compound, symmetry, functional, remark, electron band mass [m0]
ordered W0.5Mo0.5Te2, "C2/m, monoclinic", rev-vdW-DF2, doubtful, 0.47